Task: estimate the DFT-PBEsol result for Ga$_{2}$ScAlO$_{6}$ (gallium scandium aluminum oxide) (C2/m) (with the lattice vectors of Lu$_{2}$ScAlO$_{6}$).
Answer: calculated smallest direct gap 0.858 eV

Q: What does r2SCAN+D3(BJ) give for C$_{2}$H$_{6}$S$_{2}$ (P2$_{1}$2$_{1}$2$_{1}$)?
A: The calculated smallest direct gap is 4.535 eV.

Task: estimate the DFT-HSE06 result for Fe4Si3Ge3 (C222) (+0.75% uniaxial strain along [001]).
Answer: calculated smallest direct gap 0.772 eV

Q: What does DFT-HSE06 give for Cu2SiS2Te (Imm2)?
A: The calculated smallest direct gap is 1.915 eV.

Q: What does DFT-HSE06 give for Na$_{2}$CsSbSe$_{4}$ (I$\bar{4}$2m) (+1.6% strain along [100], no Poisson relaxation)?
A: The calculated smallest direct gap is 2.735 eV, the hole mass (harmonic mean over directions) is 1.639 m_e, the energy relative to the unstrained cell is 0.806 meV/atom and the uniaxial stress, positive in tension is 0.544 GPa.

Q: What does DFT-HSE06 give for In$_{2}$Ti$_{2}$O$_{7}$ (indium titanium oxide) (C2/m) (+2% isotropic strain within the (001) plane)?
A: The calculated smallest direct gap is 4.691 eV, the energy relative to the unstrained cell is 6.431 meV/atom and the mean in-plane stress, positive in tension is 4.140 GPa.

Q: What does N12-SX give for ordered Sr$_{2}$CaSn$_{0.5}$Ge$_{0.5}$Te$_{4}$ (C2/m)?
A: The calculated smallest direct gap is 2.259 eV.

Q: What does HSE06+D3(BJ) give for SiTe$_{2}$ (P2$_{1}$/c)?
A: The calculated smallest direct gap is 1.904 eV.

Q: What does PBEsol0 give for MgCdHg2S4 (P3m1) (on the lattice of MgCdHg2Se4)?
A: The calculated smallest direct gap is 1.393 eV.

Task: estimate the PBEsol+D3(BJ) result for ordered InBr$_{1.5}$I$_{1.5}$ (P$\bar{6}$) (under 3 GPa pressure).
Answer: calculated smallest direct gap 1.147 eV

Q: What does HSE06@PBE give for C6NH6Br3 (P21/m) (-2% biaxial strain in the (001) plane)?
A: The calculated smallest direct gap is 4.443 eV.

Task: estimate the HSE06@PBE result for SnGeBi4Te8 (Cm) (+3% uniaxial strain along [010], other dimensions held) (remark: doubtful: the k-points may have missed a band edge, or a crossing of bands).
Answer: calculated smallest direct gap 0.280 eV

Task: estimate the LC-ωPBE result for SiSSe (P21/c) (-1% uniaxial strain along [001]).
Answer: calculated smallest direct gap 8.919 eV and median energy of the optical transitions 13.01 eV

Q: What does r2SCAN+D4 give for C$_{4}$H$_{3}$BrN$_{2}$ (P2$_{1}$/c) (under 3 GPa pressure)?
A: The calculated smallest direct gap is 3.421 eV.

Q: What does DFT-HSE06 give for AgHg$_{2}$GaTe$_{4}$ (silver mercury gallium telluride) (I$\bar{4}$2m) (-2.25% biaxial (001) strain at constant perpendicular cell length)?
A: The calculated smallest direct gap is 0.686 eV, the energy relative to the unstrained cell is 10.36 meV/atom and the mean in-plane stress, positive in tension is -2.300 GPa.

Q: What does DFT-PBEsol give for ordered Rb$_{0.5}$K$_{0.5}$Br$_{0.5}$I$_{0.5}$ (P4/mmm) (+0.8% isotropic strain within the (110) plane)?
A: The calculated smallest direct gap is 3.961 eV.